First-principles data

Nb2Ni (Fmmm, orthorhombic) (ordered variant in Fmmm) was studied in HSE06, where its density of states within about 0.4 eV of the Fermi level equals 0.650 states/eV per atom.
Pd8In2SnPbSb4 (Cmmm, orthorhombic) was studied in r2SCAN, where its density of states within about 0.4 eV of the Fermi level equals 0.454 states/eV per atom.
Ca2Ag8BiSb (P-4m2, tetragonal) (sheared by +6.75% between the [100] and [001] axes) was studied in r2SCAN+SOC, where its density of states within about 0.4 eV of the Fermi level equals 0.329 states/eV per atom.
Sc3SnN2 (P63/mmc) was studied in WC, where its density of states within about 0.4 eV of the Fermi level equals 0.254 states/eV per atom.
Mg2Sc2Pd3Pt9 (I4/mmm, tetragonal) was studied in optB88-vdW, where its density of states within about 0.4 eV of the Fermi level equals 0.794 states/eV per atom.
Within LDA, C6H8N2Te2 (P21/c, monoclinic) (pressurized to 4.5 GPa) is found to have a density of states within about 0.4 eV of the Fermi level of 0.095 states/eV per atom.
Within r2SCAN+SOC, Y3ScGa2Se6 (Cm) (+1.6% biaxial strain in the (100) plane, other dimensions held) is found to have a density of states within about 0.4 eV of the Fermi level of 0.469 states/eV per atom.
HfSnS2Te2 (Imma, orthorhombic) (biaxial ε∥ = -1.2%, (001) plane) was studied in rev-vdW-DF2, where its density of states within about 0.4 eV of the Fermi level equals 0.356 states/eV per atom, its energy relative to the unstrained cell equals 1.399 meV/atom and its mean in-plane stress, positive in tension equals -0.660 GPa.
Within LDA, TaW2Mo8 (C2/m, monoclinic) is found to have a density of states within about 0.4 eV of the Fermi level of 0.558 states/eV per atom.
Within MS-PBEl, MgPd4O8 (R-3m, rhombohedral) (sheared by +3.6% between the [11-20] and [1-100] axes) (remark: doubtful: the cells may differ in a second way, such as a distortion that only some of them made, so their differences needn't come from the stated change) is found to have a density of states within about 0.4 eV of the Fermi level of 0.431 states/eV per atom.
Within HSE06, Ba6NiCu (P-31c) is found to have a density of states within about 0.4 eV of the Fermi level of 0.795 states/eV per atom, a shear modulus (Hill average) of 7.33 GPa, a Young's modulus (Hill average) of 18.14 GPa, an elastic constant C11 of 21.35 GPa, an elastic constant C12 of 6.66 GPa and an elastic constant C13 of 5.41 GPa.
Sb3AsS3 (R-3m, rhombohedral) (biaxial ε∥ = +1.5%, (0001) plane) was studied in rev-vdW-DF2, where its density of states within about 0.4 eV of the Fermi level equals 0.127 states/eV per atom, its energy relative to the unstrained cell equals 3.142 meV/atom and its mean in-plane stress, positive in tension equals 1.349 GPa.
Ir4CuNi3 (Fmm2) was studied in BLYP, where its density of states within about 0.4 eV of the Fermi level equals 1.306 states/eV per atom.
Within HSE12, Sr3In2O4Te2 (R-3m, rhombohedral) (pressurized to 4.5 GPa) is found to have a density of states within about 0.4 eV of the Fermi level of 0.221 states/eV per atom.
NbFe2Pd8 (C2/m, monoclinic) was studied in r2SCAN, where its density of states within about 0.4 eV of the Fermi level equals 0.646 states/eV per atom, its spin polarisation near the Fermi level equals -28.70 % and its largest spin moment on one atom equals 3.498 μB.
ZrNb2Si2C5 (P3m1, trigonal) (P3m1 ordering, 30% unlike pairs) was studied in HSE06, where its density of states within about 0.4 eV of the Fermi level equals 0.197 states/eV per atom.